Computed values

tetragonal Y₄SiSe₃ (space group I4/mmm), (100) facet, 11.4 Å film by SG4 (remark: doubtful: it includes the strain energy of another functional's geometry) -> surface energy 0.70 J/m²
tetragonal K₂NaNbO₄ (space group I-4), (100) facet, 8.6 Å film by BEEF-vdW (remark: doubtful: it includes the strain energy of another functional's geometry) -> surface energy 0.49 J/m²
orthorhombic UAl₄ (space group Imma), (100) facet, 4.3 Å film by GGA-PBEsol (remark: not the ground state) -> surface energy 1.51 J/m²
tetragonal MoCr₄ (space group I4/m), (100) facet, 9.7 Å film by HSE (remark: doubtful: it includes the strain energy of another functional's geometry) -> surface energy 3.64 J/m²
monoclinic Ba₂GaSnAs (space group P2₁/m), (010) facet, 6.9 Å film by PET-MAD-S 1.6 (machine-learned potential) -> surface energy 0.71 J/m²
orthorhombic Ca₂Ni (space group Pnma), (010) facet, 9.9 Å film by r²SCAN -> surface energy 0.79 J/m²
hexagonal Ti₄GaSn (space group P-6m2), (11-20) facet, 9.2 Å film by r²SCAN -> surface energy 1.64 J/m²
orthorhombic Cs₃AgF₄ (space group Immm), (100) facet, 4.0 Å film by WC (remark: doubtful: it includes the strain energy of another functional's geometry) -> surface energy 0.19 J/m²